Computed values

Within hybrid DFT (HSE06), LaSn2Sb (lanthanum tin antimonide) in P4/mmm, No. 123 is found to have a calculated Eg of 0.00 eV.
K6Pb2O5 (potassium lead oxide) in P-1, No. 2 was studied in r2SCAN shifted to the HSE06 gap, where its E_onset (direct absorption, α = 1/μm) equals 3.28 eV, its calculated offset of the absorption onset above the band gap equals 0.19 eV, its E_onset (direct absorption, α = 10/μm) equals 3.44 eV, its optical absorption coefficient for vertical transitions at a wavelength of 589 nm equals 0.00 per μm and its ideal PCE at 0.5 μm absorber thickness (direct transitions only) equals 2.4 %.